compound, symmetry, case, method, remark, result
Li2TaNbO6, R3, "titanium-for-tantalum substitution (Ti(Ta)), on 1 of 4 sublattice sites", DFT (PBE), -, substitution energy 2.4 eV
Ru2IrNiSi8, P2/m, -, r2SCAN meta-GGA, -, density of states within about 0.4 eV of the Fermi level 0.393 states/eV per atom
WMoO6, Pm, "sheet, 1 layer", DFT-LDA, doubtful, electron affinity 7.3 eV
TlGa3Ge4Te4, Cm, "free-standing 2D crystal, 1-layer", PBEsol+D3, doubtful, electron affinity 4.3 eV
WMoSSe3, Pmn21, "free-standing 2D crystal, layer count 3", PBE+D3(BJ), -, hole mass (harmonic mean over directions) 1.034 m_e
CsGeBrCl2, Cm, -, PET-OMat-S (machine-learned potential), -, formation energy -1.4 eV per atom
CoPt3Al6, P3m1, "neutral cobalt on the aluminum site (Co(Al)) (site 4 of 6), 30-atom supercell, elemental reference states", SevenNet-l3i5 (machine-learned potential), -, formation energy 1.9 eV
InGa3Se3S, P3m1, -, DFT-LDA, -, calculated widest gap near the Fermi level 0.470 eV; calculated gap between filled and empty levels 0.470 eV
Zr4CN3, R-3m, -, PET-OMAD-S (machine-learned potential), -, volume 12 Å³ per atom
Cs3RbH4, Pm-3m, -, DFT (PBE), doubtful: it includes the strain energy of another functional's geometry, formation energy -0.2 eV per atom
PtAg3Cu4(11-20), R3m, slab thickness = 6.8 Å, DFT (PBEsol), -, density of states within about 0.2 eV of the Fermi level 0.331 states/eV per atom
TiTaSi2(11-20), R-3m, slab thickness = 3.6 Å, r2SCAN meta-GGA, -, density of states within about 0.2 eV of the Fermi level 0.531 states/eV per atom